Calculated properties

At the r2SCAN level, Nb at the symmetric [1-100] tilt grain boundary with (11-21) boundary plane in hcp Ru (solute on the Ru site 1.9 Å away from the interface plane, boundary area of 0.84 nm² per solute atom) (remark: this method missed its lab check) shows a segregation energy from a substitutional site in bulk Ru (negative if bound) of -0.22 eV. According to r2SCAN, interfacial Ge at coincident Ru(0001)/TaN(0001) (WC type, Ta-terminated) (1 solute per 1.01 nm², 16:13 surface unit cell match, twist angle 13.9°, TaN strain 2.2% and 2.2%) (remark: not checked against measurements; an idealized interface, with no sites tried inside the TaN) has a segregation energy from a substitutional site in bulk Ru (negative if bound) (most stable site) of -0.67 eV. According to PBEsol, Ag at the coincidence interface of Ru(0001) with bcc Ta(110) (1 solute per 0.76 nm², 6:5 surface unit cell match, twist angle 19.5°, Ta strain 0.2% and -1.8%) (remark: not checked against measurements; an idealized interface, with no sites tried inside the Ta) has a segregation energy from a substitutional site in bulk Ru (negative if bound) (most stable site) of -0.66 eV. At the r2SCAN level, Ag segregated to the coincidence interface between Ru(0001) and O-terminated alpha-quartz SiO₂(0001) (minimum-energy interstitial site, 1 solute atom/0.82 nm², supercell matching 13:4 surface cells, rotation θ = 13.9°, ε(SiO₂) = -0.9%, -0.9%) (remark: not checked against measurements; an idealized interface, with no sites tried inside the SiO2) shows a segregation energy from a substitutional site in bulk Ru (negative if bound) of -1.29 eV. According to r2SCAN, chromium at the coincidence-lattice interface of ruthenium (0001) with the nitrogen-terminated (111) face of TiN (solute on an Ru site 0.8 Å from the interface, one per 1.01 nm², 16:13 cell match, 13.9° rotation, TiN strain 0.3% and 0.3%) (remark: not checked against measurements; an idealized interface, with no sites tried inside the TiN) has a segregation energy from a substitutional site in bulk Ru (negative if bound) of -1.03 eV.